DFT results

When orthorhombic HgLi$_2$GeS$_2$Se$_2$ in Fmm2, orthorhombic is calculated with revTPSS (remark: doubtful), the direction-averaged hole mass m$_h$ (harmonic mean) is 0.530 m_e.

We ran DFT (PBEsol) on monoclinic CrW$_3$O$_{12}$ in Cm, monoclinic (10 GPa) (remark: doubtful) and found that its direction-averaged hole mass m$_h$ (harmonic mean) is 1.583 m_e.

When monoclinic C$_2$H$_6$Hg$_2$O$_6$S$_2$ in C2/c, monoclinic (4.5 GPa) is calculated with r2SCAN+D4 (remark: doubtful), the direction-averaged hole mass m$_h$ (harmonic mean) is 2.031 m_e.

When monoclinic InScY$_6$N$_8$ in C2/m, monoclinic is calculated with DFT (PBEsol), the direction-averaged hole mass m$_h$ (harmonic mean) is 0.530 m_e.

We ran DFT (r2SCAN) on BaCaGeS4 in P21/m (-3% uniaxial strain along [100]) and found that its direction-averaged hole mass m$_h$ (harmonic mean) is 0.794 m_e, its strain energy is 4.013 meV per atom and its axial stress under uniaxial loading (tensile positive) is -1.565 GPa.

We ran DFT (PBEsol) on rhombohedral Sn$_3$Lu$_4$GeO$_{14}$ in R-3m, rhombohedral (remark: doubtful) and found that its direction-averaged hole mass m$_h$ (harmonic mean) is 1.124 m_e.

We ran rVV10 on triclinic C$_{16}$H$_4$Cl$_4$P$_4$ in P-1, triclinic and found that its direction-averaged hole mass m$_h$ (harmonic mean) is 1.906 m_e.

When rhombohedral Sc$_4$HgAs$_4$Se in R3m, rhombohedral is calculated with mBEEF, the direction-averaged hole mass m$_h$ (harmonic mean) is 0.651 m_e.